First-principles data

With HSEsol, we obtain for SrCd23Be6Se30 in P1 an E_f of -0.79 eV per atom.
With DFT (r2SCAN), we obtain for BaMg4Si3 in P4/mmm an E_f of -0.34 eV per atom.
With DFT (r2SCAN), we obtain for Lu2ZrO5 in P-1 an E_f of -3.78 eV per atom.
With r²SCAN+rVV10, we obtain for Sb2TeSe5 in Cmcm an E_f of -0.06 eV per atom.
With r²SCAN+rVV10, we obtain for HfTeSe in P3m1 an E_f of -1.25 eV per atom.
With DFT (r2SCAN), we obtain for Bi31CrO32Se16 in Cmm2 an E_f of -1.06 eV per atom.
Calculations on Nb13V26C26O in R-3 (without spin polarization) with DFT (r2SCAN) yield an E_f of -0.60 eV per atom.
With rev-vdW-DF2, we obtain for InSnCl3 in R-3 an E_f of -1.08 eV per atom.